Simulation summary

compound	case	theory	remark	¹⁷O quadrupole coupling constant (C_Q) [MHz]	EFG tensor asymmetry
amorphous InGaZnO4 (cooled at 3 K/ps)	O atom (bonded to 1 In and 2 Ga; 3.15 Å from the defect) at an O vacancy (charge +2; the missing O was bonded to 2 Ga and 1 Zn; nearest metals Ga at 1.9 Å, Zn at 1.9 Å, Ga at 2.0 Å, Zn at 3.2 Å and Zn at 3.3 Å)	r²SCAN	such values missed their lab check; a learned potential made the glass	5.86	0.40